Computed values

1. Mn₆OsGe (manganese osmium germanide) [Fm3̄m]: r2SCAN (remark: the magnetic order is undecided) max. atomic moment 3.70 Bohr magnetons, saturation magnetization 0.64 T, modulus of the electron spin polarization P(EF) 1 %, energy of the lowest non-ferromagnetic order relative to the ferromagnetic state -195 meV per magnetic atom
2. ytterbium orthovanadate [F4̄3m]: r2SCAN max. atomic moment 0.94 Bohr magnetons, saturation magnetization 0.07 T, energy of the lowest non-ferromagnetic order relative to the ferromagnetic state 0.0 meV per magnetic atom
3. SrNiF₄ (strontium nickel fluoride) [Cmc2₁]: r2SCAN max. atomic moment 1.69 Bohr magnetons, saturation magnetization 0.00 T, energy of the lowest non-ferromagnetic order relative to the ferromagnetic state -48 meV per magnetic atom
4. Na4Al3Si3O12(O2) [P1]: r2SCAN (remark: the magnetic order is undecided) max. atomic moment 0.33 Bohr magnetons, saturation magnetization 0.03 T
5. KCaCo2N2 [P-4m2]: r2SCAN max. atomic moment 1.69 Bohr magnetons, saturation magnetization 0.00 T, modulus of the electron spin polarization P(EF) 0.0 %, energy of the lowest non-ferromagnetic order relative to the ferromagnetic state -326 meV per magnetic atom
6. LiMnVO₄ (lithium manganese vanadium oxide) [Cmcm]: r²SCAN+U max. atomic moment 4.19 Bohr magnetons, saturation magnetization 0.00 T, energy of the lowest non-ferromagnetic order relative to the ferromagnetic state -9 meV per magnetic atom
7. Cs₂Mn₂VS₄ (cesium manganese vanadium sulfide) [Ibam]: r²SCAN+rVV10 max. atomic moment 3.83 Bohr magnetons, saturation magnetization 0.00 T
8. CoCrO4H2 [P-3m1]: r²SCAN+rVV10 max. atomic moment 2.36 Bohr magnetons, saturation magnetization 0.00 T, energy of the lowest non-ferromagnetic order relative to the ferromagnetic state -54 meV per magnetic atom
9. CsFeCuAs₂ (cesium iron copper arsenide) [P4/nmm]: r2SCAN max. atomic moment 2.92 Bohr magnetons, saturation magnetization 0.00 T, modulus of the electron spin polarization P(EF) 0.0 %, energy of the lowest non-ferromagnetic order relative to the ferromagnetic state -376 meV per magnetic atom
10. VOF [P41212]: r2SCAN max. atomic moment 1.52 Bohr magnetons, saturation magnetization 0.71 T, energy of the lowest non-ferromagnetic order relative to the ferromagnetic state 36 meV per magnetic atom
11. GdFeTiO5 [Pbam]: r²SCAN+U max. atomic moment 6.89 Bohr magnetons, saturation magnetization 0.00 T, energy of the lowest non-ferromagnetic order relative to the ferromagnetic state -5 meV per magnetic atom
12. La₂Ce₅O₁₀Te₂ [I4/mmm]: PBE max. atomic moment 0.46 Bohr magnetons, saturation magnetization 0.07 T, modulus of the electron spin polarization P(EF) 100 %, energy of the lowest non-ferromagnetic order relative to the ferromagnetic state 5 meV per magnetic atom
13. Ti2Bi [I4/mmm]: r2SCAN max. atomic moment 1.38 Bohr magnetons, saturation magnetization 0.00 T, modulus of the electron spin polarization P(EF) 0.0 %, energy of the lowest non-ferromagnetic order relative to the ferromagnetic state -96 meV per magnetic atom
14. Li₂MnNi₄Ga₃ intermetallic [R3m]: r2SCAN max. atomic moment 3.60 Bohr magnetons, saturation magnetization 0.47 T, modulus of the electron spin polarization P(EF) 0.0 %, energy of the lowest non-ferromagnetic order relative to the ferromagnetic state 10 meV per magnetic atom
15. HfAuAl intermetallic [P4₁22]: r2SCAN max. atomic moment 0.44 Bohr magnetons, saturation magnetization 0.17 T, modulus of the electron spin polarization P(EF) 28 %, energy of the lowest non-ferromagnetic order relative to the ferromagnetic state 18 meV per magnetic atom
16. zirconium trichloride [Cmcm]: r²SCAN+rVV10 max. atomic moment 0.21 Bohr magnetons, saturation magnetization 0.00 T, energy of the lowest non-ferromagnetic order relative to the ferromagnetic state -10 meV per magnetic atom